Formula; Symmetry; System; Functional; Remark; Result
Ga5InN5Sb; P3m1; V_Ga (q = 0) center (site 2 of 5), 36-atom simulation cell, with respect to the elemental phases; SevenNet-l3i5 (machine-learned potential); doubtful: it relaxed to a cell whose proportions differ from the given one's by over 8%; formation energy E_f 0.41 eV
nickel selenide; P-3m1; 2D sheet, 2L; HSE06; -; calculated E_gap 0.00 eV